DFT results

a shorted capacitor of polar (Pca21) HfO2 (001) between W(110) electrodes, 10 cation planes thick, bcc W strained to fit the film, abrupt single-domain model, polarization counted from cubic fluorite / PBEsol on r2SCAN+rVV10 geometries (remark: the same calculation in r2SCAN+rVV10 missed its lab check; includes any change in the interface's bonding) / change in the electron barrier on polarization switching (pointing away from the electrode minus toward it) -0.44 eV
shorted FeCAP made of (001)-oriented Pca21 ZrO2 and (111)-oriented, titanium-terminated TiN electrodes, 10 cation planes thick, rock-salt TiN strained to fit the film, abrupt single-domain model, polarization counted from cubic fluorite / RPBE on r2SCAN+rVV10 geometries (remark: the same calculation in r2SCAN+rVV10 missed its lab check; a band edge is near the Fermi level in r2SCAN+rVV10, so carriers may spill into the film; electrons in the film probably pin an interface's barrier; includes any change in the interface's bonding) / change in the electron barrier on polarization switching (pointing away from the electrode minus toward it) 0.61 eV